DFT results

Calculations on AgDyPb (P6_3mc) with r2SCAN yield a mean Dy Bader volume of 18.8 Å³, a mean Ag Bader volume of 23.7 Å³ and a mean Pb Bader volume of 31.2 Å³. Calculations on Cs3Pa3S8U (R-3m) with r²SCAN+rVV10 yield a mean Cs Bader volume of 36.7 Å³, a mean Pa Bader volume of 21.2 Å³, a mean U Bader volume of 21.1 Å³ and a mean S Bader volume of 31.6 Å³. Calculations on LaMoO4 (P4/nbm) with r²SCAN+U yield a mean La Bader volume of 17.7 Å³, a mean Mo Bader volume of 11.0 Å³ and a mean O Bader volume of 13.8 Å³. Calculations on C15H14N2O4 (C2/c) with r²SCAN+rVV10 yield a mean C Bader volume of 9.0 Å³, a mean H Bader volume of 6.1 Å³, a mean O Bader volume of 15.9 Å³ and a mean N Bader volume of 15.5 Å³. Calculations on C15H11CrNO3 (P-1) with r²SCAN+rVV10 yield a mean N Bader volume of 15.8 Å³, a mean H Bader volume of 5.8 Å³, a mean Cr Bader volume of 9.0 Å³, a mean C Bader volume of 10.4 Å³ and a mean O Bader volume of 19.0 Å³. Calculations on Cu3MgY4 (Pmmm) with r2SCAN yield a mean Y Bader volume of 18.3 Å³, a mean Mg Bader volume of 19.6 Å³ and a mean Cu Bader volume of 28.3 Å³. With r2SCAN, we obtain for Mg2SSe (R-3m) a mean Mg Bader volume of 5.9 Å³, a mean Se Bader volume of 33.4 Å³ and a mean S Bader volume of 31.0 Å³. Calculations on Fe2In9Sr (P6/mmm) with r2SCAN yield a mean Sr Bader volume of 23.8 Å³, a mean Fe Bader volume of 15.3 Å³ and a mean In Bader volume of 25.9 Å³. Calculations on RaNiH4 (Cmcm) with r2SCAN yield a mean Ra Bader volume of 30.3 Å³, a mean Ni Bader volume of 12.9 Å³ and a mean H Bader volume of 7.7 Å³. Calculations on Au4Cu2Y (I4/mmm) with r2SCAN yield a mean Y Bader volume of 14.4 Å³, a mean Cu Bader volume of 12.3 Å³ and a mean Au Bader volume of 21.0 Å³. With r2SCAN, we obtain for As4Ni3PdTi2Zr (Pm) a mean Zr Bader volume of 13.8 Å³, a mean Ti Bader volume of 10.3 Å³, a mean Ni Bader volume of 12.8 Å³, a mean Pd Bader volume of 17.8 Å³ and a mean As Bader volume of 20.3 Å³. Calculations on BaSr3Zn3 (R-3m) with r2SCAN yield a mean Ba Bader volume of 42.4 Å³, a mean Sr Bader volume of 40.8 Å³ and a mean Zn Bader volume of 39.4 Å³. With r2SCAN, we obtain for RhRu3Si4Y2 (P-4m2) a mean Y Bader volume of 14.7 Å³, a mean Ru Bader volume of 19.6 Å³, a mean Rh Bader volume of 19.6 Å³ and a mean Si Bader volume of 14.2 Å³. Calculations on AlCa3P3 (P2_1/c) with r2SCAN yield a mean Ca Bader volume of 14.4 Å³, a mean Al Bader volume of 6.0 Å³ and a mean P Bader volume of 38.0 Å³. Calculations on Cr12Ga2Mn3Se24 (I-4m2) with r2SCAN yield a mean Mn Bader volume of 15.2 Å³, a mean Ga Bader volume of 15.4 Å³, a mean Cr Bader volume of 10.8 Å³ and a mean Se Bader volume of 28.5 Å³. With r2SCAN, we obtain for Ni3Pt4In (Pmma) a mean Ni Bader volume of 10.5 Å³, a mean Pt Bader volume of 17.5 Å³ and a mean In Bader volume of 12.7 Å³. With r²SCAN+rVV10, we obtain for Br4GaNa3 (Cmmm) a mean Na Bader volume of 9.7 Å³, a mean Ga Bader volume of 23.0 Å³ and a mean Br Bader volume of 40.9 Å³. With r2SCAN, we obtain for Cu4TeSeS2 (I-4) a mean Cu Bader volume of 13.8 Å³, a mean Te Bader volume of 31.1 Å³, a mean Se Bader volume of 25.9 Å³ and a mean S Bader volume of 22.5 Å³. Calculations on MnSe3SnV (Cmcm) with r2SCAN yield a mean Mn Bader volume of 13.3 Å³, a mean Sn Bader volume of 28.2 Å³, a mean V Bader volume of 11.0 Å³ and a mean Se Bader volume of 28.7 Å³. Calculations on In4RuSr (Pmma) with r2SCAN yield a mean Sr Bader volume of 20.5 Å³, a mean Ru Bader volume of 22.4 Å³ and a mean In Bader volume of 25.8 Å³. Calculations on MnRuSnTi (I-4m2) with r2SCAN yield a mean Ti Bader volume of 10.5 Å³, a mean Mn Bader volume of 13.2 Å³, a mean Ru Bader volume of 20.6 Å³ and a mean Sn Bader volume of 18.9 Å³. Calculations on H4La2S (R-3m) with r2SCAN yield a mean La Bader volume of 20.0 Å³, a mean H Bader volume of 9.0 Å³ and a mean S Bader volume of 26.9 Å³. With r2SCAN, we obtain for InIr2Zr2 (P4/mbm) a mean Zr Bader volume of 13.1 Å³, a mean Ir Bader volume of 23.5 Å³ and a mean In Bader volume of 21.6 Å³. Calculations on V4SiC2P (P-6m2) with r2SCAN yield a mean V Bader volume of 8.5 Å³, a mean Si Bader volume of 17.3 Å³, a mean C Bader volume of 10.8 Å³ and a mean P Bader volume of 16.1 Å³. Calculations on Br6CdCs2Mg (R-3m) with r²SCAN+rVV10 yield a mean Cs Bader volume of 38.5 Å³, a mean Mg Bader volume of 5.9 Å³, a mean Cd Bader volume of 16.4 Å³ and a mean Br Bader volume of 37.5 Å³. With r2SCAN, we obtain for Mo4Rh5Zn (P4/mmm) a mean Mo Bader volume of 13.4 Å³, a mean Rh Bader volume of 15.7 Å³ and a mean Zn Bader volume of 11.0 Å³. With r2SCAN, we obtain for NRuSr2Zn (P4/mmm) a mean Sr Bader volume of 19.2 Å³, a mean Ru Bader volume of 27.4 Å³, a mean Zn Bader volume of 31.1 Å³ and a mean N Bader volume of 13.2 Å³. Calculations on LaN4Sr2Ta (Pmn2_1) with r2SCAN yield a mean Sr Bader volume of 19.3 Å³, a mean La Bader volume of 22.9 Å³, a mean Ta Bader volume of 13.2 Å³ and a mean N Bader volume of 20.4 Å³. Calculations on PdZr3 (Cmcm) with r2SCAN yield a mean Zr Bader volume of 20.0 Å³ and a mean Pd Bader volume of 24.6 Å³. Calculations on BaLaNi2As2 (P-3m1) with r2SCAN yield a mean Ba Bader volume of 26.6 Å³, a mean La Bader volume of 21.4 Å³, a mean Ni Bader volume of 17.2 Å³ and a mean As Bader volume of 25.5 Å³. With r²SCAN+rVV10, we obtain for Sr2SnSb4 (P-4m2) a mean Sr Bader volume of 20.3 Å³, a mean Sn Bader volume of 29.4 Å³ and a mean Sb Bader volume of 39.2 Å³. Calculations on Al2GeO5 (Pnnm) with r2SCAN yield a mean Al Bader volume of 3.4 Å³, a mean Ge Bader volume of 7.4 Å³ and a mean O Bader volume of 14.7 Å³.